First-principles data

- theta-tantalum nitride(11-20) slab, 10.2 Å thick film: PW91 electronic density of states near the Fermi level (within about 0.2 eV) 0.418 states/eV per atom
- strontium hydride in Fm-3m, cubic: rSCAN computed max. energy gap near EF 1.110 eV, computed electronic gap between occupied and empty levels 1.110 eV